Simulation summary

We ran r²SCAN on r²SCAN+rVV10 geometries on the reaction Si-CH3 + HF → Si-F + CH4 of one molecule with one Si-CH3 bond in amorphous carbon-doped silicon oxide (SiCOH) with a methyl/Si molar ratio of unity (represented by Si22C22O33H66) (3-bond average, typical sites) (remark: the same calculation in r2SCAN+rVV10 missed its lab check on reaction energies; the glass is a bond-switching model) and found that its reaction energy (from the free gas and the empty glass, with the by-product removed to the gas, negative if favourable) is -1.72 eV.

We ran rev-vdW-DF2 on CH3C(N)CH2O* + O* → CH3C(N)CHO* + OH* on Cu(111) (remark: not checked against measurements) and found that its reaction energy (each species adsorbed separately) is -0.41 eV.